compound  system  theory  remark  quadrupole coupling C_Q of ⁶⁷Zn [MHz]
amorphous InGaZnO4 of low density (5.53 g/cm³)  Zn atom (bonded to 4 O; 3.09 Å from the defect) at interstitial H (charge -1; as H on metal; nearest metals Ga at 1.6 Å, Zn at 2.0 Å, Ga at 2.6 Å, Zn at 3.1 Å and In at 3.2 Å)  HSE06 on r²SCAN geometries  such values missed their lab check; a learned potential made the glass; usually not the lowest form at this charge  19.0